Computed values

compound; case; theory; remark; result
reaction Rh(CH2CHCHCH2)(Cp)* → Rh(CH2CHCHCH2)* + (Cp)* on Rh(111); -; harmonic transition-state theory on optB88-vdW//rev-vdW-DF2; "the same calculation in rev-vdW-DF2 missed its lab check on barriers; an adsorbate's ring lies on the surface, and has nearly left its metal; the saddle has no imaginary mode on a rigid slab"; "log10 of the forward rate constant in s⁻¹ (200 °C) 12.5; log10 of the forward rate constant in s⁻¹ (300 °C) 12.5; log10 of the forward rate constant in s⁻¹ (400 °C) 12.4"
the reaction NiCpN* → NiN* + (Cp)* on Al-terminated Ni2Al3(10-11); -; harmonic transition-state theory on optB88-vdW//rev-vdW-DF2; "the same calculation in rev-vdW-DF2 missed its lab check on barriers; the surface itself rearranges; only an estimate, as no saddle converged; further bonds break past the saddle"; "log10 of the forward rate constant in s⁻¹ (200 °C) 3.1; log10 of the forward rate constant in s⁻¹ (300 °C) 4.9; log10 of the forward rate constant in s⁻¹ (400 °C) 6.1; log10 of the backward rate constant in s⁻¹ (300 °C, per site at unit coverages) 10.5"
elementary step AlH2(dmap)(ads) → AlH2(ads) + dmap(ads) on NiAl(100) with Al termination; dmap: 1-dimethylamino-2-propoxide; harmonic transition-state theory on rev-vdW-DF2; "this method missed its lab check on barriers; only an estimate, as no saddle converged"; "log10 of the forward rate constant in s⁻¹ (200 °C) -3.0; log10 of the forward rate constant in s⁻¹ (300 °C) -0.1; log10 of the forward rate constant in s⁻¹ (400 °C) 2.0; log10 of the backward rate constant in s⁻¹ (300 °C, per site at unit coverages) 2.0; log10 of the reaction probability per collision from the gas (300 °C) 0.0"
the reaction Ir(cyclo[CCH2CH2CHCHCH2CH2CH])* → Ir* + cyclo[CCH2CH2CHCHCH2CH2CH]* on Ir(111) precovered with 3.9 N per nm²; 1.03 nm² cell; harmonic transition-state theory on r²SCAN+rVV10//rev-vdW-DF2; "the same calculation in rev-vdW-DF2 missed its lab check on clean surfaces' barriers; a lower path may have been missed; DFT didn't follow the whole path; the saddle is mainly another motion than the bond's breaking"; "log10 of the forward rate constant in s⁻¹ (200 °C) -20.0; log10 of the forward rate constant in s⁻¹ (300 °C) -14.1; log10 of the forward rate constant in s⁻¹ (400 °C) -10.0"
H transfer to the surface, SiHOC(CH3)(CHC(CH3)(O))* → SiOC(CH3)(CHC(CH3)(O))* + H*, on Ru(10-11); -; harmonic transition-state theory on rev-vdW-DF2; "this method missed its lab check on barriers; the saddle is mainly another motion than the bond's breaking"; "log10 of the forward rate constant in s⁻¹ (200 °C) 12.3; log10 of the forward rate constant in s⁻¹ (300 °C) 12.4; log10 of the forward rate constant in s⁻¹ (400 °C) 12.5; log10 of the backward rate constant in s⁻¹ (300 °C, per site at unit coverages) 6.4"
reaction MoCp2Cl2* → MoCp2Cl* + Cl* on Mo(110); -; harmonic transition-state theory on r²SCAN+rVV10//rev-vdW-DF2; "the same calculation in rev-vdW-DF2 missed its lab check on barriers; it probably has a faster way to split; further bonds break past the saddle"; "log10 of the forward rate constant in s⁻¹ (200 °C) 9.6; log10 of the forward rate constant in s⁻¹ (300 °C) 10.1; log10 of the forward rate constant in s⁻¹ (400 °C) 10.5; log10 of the reaction probability per collision from the gas (300 °C) 0.0"
surface dissociation step CH3CH2NH2* + * → CH2CH2NH2* + H* on Co/Si-terminated CoSi2(110); -; harmonic transition-state theory on rev-vdW-DF2; this method missed its lab check on barriers; "log10 of the forward rate constant in s⁻¹ (200 °C) 3.1; log10 of the forward rate constant in s⁻¹ (300 °C) 4.6; log10 of the forward rate constant in s⁻¹ (400 °C) 5.7; log10 of the backward rate constant in s⁻¹ (300 °C, per site at unit coverages) 4.8; log10 of the reaction probability per collision from the gas (300 °C) -2.2"
Si3H8* dissociation to SiH3SiH2SiH2* and H* on the Ni/Si-terminated NiSi(111) surface at a preadsorbed PF3 coverage of 2.6 nm⁻²; A = 1.16 nm²; harmonic transition-state theory on rev-vdW-DF2; "this method missed its lab check on clean surfaces' barriers; an adsorbed state may be short-lived"; "log10 of the forward rate constant in s⁻¹ (200 °C) 10.9; log10 of the forward rate constant in s⁻¹ (300 °C) 11.2; log10 of the forward rate constant in s⁻¹ (400 °C) 11.4"
bond-breaking step CH2NH* → CH2* + NH* on η2-CuAl(001) (b < c < a) terminated in Al/Cu; -; harmonic transition-state theory on r²SCAN+rVV10//rev-vdW-DF2; the same calculation in rev-vdW-DF2 missed its lab check on barriers; "log10 of the forward rate constant in s⁻¹ (200 °C) -4.2; log10 of the forward rate constant in s⁻¹ (300 °C) -1.0; log10 of the forward rate constant in s⁻¹ (400 °C) 1.3; log10 of the backward rate constant in s⁻¹ (300 °C, per site at unit coverages) -0.7; log10 of the reaction probability per collision from the gas (300 °C) -0.3"
the reaction SiH2I2* → SiHI2* + H* on Si-terminated C54-TiSi2(111) precovered with 3.7 N(CH3)2 per nm²; 1.36 nm² cell; harmonic transition-state theory on RPBE//rev-vdW-DF2; "it may split as it lands; the reactant is unbound in this method, so this means little"; "log10 of the forward rate constant in s⁻¹ (200 °C) -0.7; log10 of the forward rate constant in s⁻¹ (300 °C) 1.8; log10 of the forward rate constant in s⁻¹ (400 °C) 3.5"
step cyclo[CH(SiH)CHCHCHCH]* → (C5H5)* + SiH* on Mo/Si-terminated tetragonal MoSi2(110); -; harmonic transition-state theory on r²SCAN+rVV10//rev-vdW-DF2; the same calculation in rev-vdW-DF2 missed its lab check on barriers; "log10 of the forward rate constant in s⁻¹ (200 °C) 5.5; log10 of the forward rate constant in s⁻¹ (300 °C) 7.0; log10 of the forward rate constant in s⁻¹ (400 °C) 8.1; log10 of the backward rate constant in s⁻¹ (300 °C, per site at unit coverages) 6.4"
surface dissociation step CH3C(CH)O* + * → CH2C(CH)O* + H* on Al/Ru-terminated RuAl(110); -; harmonic transition-state theory on r²SCAN+rVV10//rev-vdW-DF2; "the same calculation in rev-vdW-DF2 missed its lab check on barriers; the slab's lower magnetic state isn't used"; "log10 of the forward rate constant in s⁻¹ (200 °C) 7.1; log10 of the forward rate constant in s⁻¹ (300 °C) 8.1; log10 of the forward rate constant in s⁻¹ (400 °C) 8.8; log10 of the backward rate constant in s⁻¹ (300 °C, per site at unit coverages) 6.3"